DFT results

At the MS2 level, the (100) facet of ordered Ga0.2Al0.8P [I-4] (thickness t = 13.0 Å) (remark: doubtful: it includes the strain energy of another functional's geometry) shows a surface energy per unit area of 1.73 J/m^2.

At the GGA-PBEsol level, the (0001) facet of hexagonal Y2O3 [P-3m1] (thickness t = 17.4 Å) shows a surface energy per unit area of 0.87 J/m^2. When Y2O3 (cubic, Ia-3) is measured, the mean surface energy is 1.66 J/m² (surface enthalpy).